Calculated properties

[PBEsol on HSE06 geometries] β-Ga₂O₃ [C2/m], defect pair of a Be dopant on a Ga site and Li in an interstitial position, charge +1, spin 1/2, on the Ga site with 4 O at a mean 1.84 Å, about Cs symmetry, nucleus: Ga with 5 O at 1.82 to 1.99 Å and 1 Li at 2.36 Å, 2.35 Å from the atom with the most spin: C_Q(⁶⁹Ga) = 5.55 MHz, net spin within the atom's Voronoi cell = 0.000 electrons
[RPBE//rev-vdW-DF2] the reaction Ir(acac)3* → Ir(acac)2* + acac* on Ir(111) precovered with 15.5 Zn per nm², 1.61 nm² cell, acac: acetylacetonate: saddle-point energy with respect to the gaseous reactant = 3.76 eV
[rev-vdW-DF2] Rh(111) (clean surface), ordered monolayer of the phosphonic acid C7H9O3P (R-PO(OH)2 → RPO3H* + ½ H2, R = benzyl), 3.22 molecules per square nanometre, with 1 in the computational cell (remark: this kind of calculation missed its lab check; such changes were mostly too negative): work function shift relative to the uncoated surface = -1.11 eV
[RPBE] a 3-atom Bi cluster on Pt(111), lowest form found, unreacted with the surface (remark: the same calculation in r2SCAN+rVV10 missed its lab check; a larger cell may hold a lower, longer shape): average adatom–adatom binding energy per atom of the cluster, isolated-adatom reference (positive = attractive) = -0.33 eV, reaction energy for cluster(N) → cluster(N−1) + isolated adatom, all adsorbed = -0.60 eV, cluster binding energy per atom with respect to atoms in vacuum (> 0 if bound) = 3.51 eV
[hybrid DFT (HSE06)] rutile GeO₂ [P4₂/mnm], Fe dopant on a Ge site, charge -1, spin 5/2, about D2h symmetry, nucleus: O with 2 Ge at 1.84 to 1.85 Å and 1 Fe at 1.96 Å, 1.96 Å from the atom with the most spin, mean of 4 alike (remark: the sign means little, as η is near 1): eQV_zz/h at the ¹⁷O nucleus = 6.39 MHz, EFG asymmetry parameter η = 0.92
[DFT (r2SCAN)] InSb (space group F-43m) doped with 9.0×10²⁰ cm⁻³ Te occupying 6.25% of the Sb sublattice, without spin-orbit coupling, r2SCAN+rVV10 cell size and shape kept as before doping, periodically spaced neutral dopants (remark: not checked against measurements): no. of mobile electrons per dopant atom = 1
[r2SCAN on HSE06 geometries] InGaZnO4 [P2/m], W on In's site next to Zn on Ga's site, Ga and Zn ordered in rows, charge +1, spin 1/2, on the In site with 6 O at a mean 2.19 Å, about C1 symmetry, nucleus: Ga with 5 O at 1.86 to 2.12 Å, 3.64 Å from the atom with the most spin (remark: the isotropic part lacks core polarization; in a test radical the isotropic part was over 25% off the all-electron value): isotropic hyperfine parameter a(⁶⁹Ga) = 38.9 MHz, ⁶⁹Ga anisotropic hyperfine parameter b (A∥ = a + 2b) = 1.44 MHz
[PBEsol on HSE06 geometries] alpha-Al₂O₃ [R3̄c], defect pair of a La dopant on an Al site and an Y dopant on an Al site, charge -1, spin 1/2, about C1 symmetry, nucleus: Al with 6 O at 1.83 to 2.01 Å, 2.98 Å from the atom with the most spin (remark: the isotropic part lacks core polarization): isotropic hyperfine parameter a for ²⁷Al = 31.9 MHz, axial part b of the aluminum-27 hyperfine interaction (A∥ = A_iso + 2b) = 0.31 MHz